| Compound | Case | Functional | Remark | Result |
|---|---|---|---|---|
| AlN(10-10) with Al-NH2 and N-H surface groups, one on each top Al and N atom | reaction N-H* + N-AlCl2* → (N)2AlCl* + HCl (later ligand exchange; following N-H* + AlCl3 → N-AlCl2* + HCl; the grafted Al is bonded to one N and two NH2 of the surface), 0.93 nm² supercell | ωB97M-V//r²SCAN+rVV10 | r2SCAN+rVV10 missed its lab check on barriers; may be largely strain; other bonds change too; the path ends above the lowest product, and the step's own rise may be far lower; the saddle may be that of another motion | overall energy barrier including desorption (largest rise from any state to a later one) 3.19 eV |
| ferroelectric Pca2_1 Hf0.5Zr0.5O2(001) film sandwiched between Ta-terminated TaN(111) electrodes under short-circuit conditions | 8 cation planes thick, ordered alloy, rock-salt TaN strained to fit the film, abrupt single-domain model, polarization counted from cubic fluorite, with 1/2 O added and 1/2 H added for each outermost cation at its top interface, polarized toward the top interface | PBEsol on r²SCAN+rVV10 geometries | not checked against measurements; an electrode reconstructed; an electrode reconstructed in the reference capacitor | change in conduction band offset at the top electrode relative to the stoichiometric interface -0.48 eV |
| Al adatom on Zr(0001) | - | RPBE | the same calculation in r2SCAN+rVV10 missed its lab check on metal adatoms; the program warned about an electronic state; the slab's magnetism may be an artefact | adatom binding energy relative to the free atom (negative = bound) -3.107 eV |
| hydrogen loss from adsorbed SiH2N(CH3)2 (SiH2N(CH3)2* → SiHN(CH3)2* + H*) on the Mo/Si-terminated (110) slab of tetragonal MoSi2 | - | optB88-vdW//rev-vdW-DF2 | the same calculation in rev-vdW-DF2 missed its lab check | activation energy from the adsorbed reactant 0.47 eV |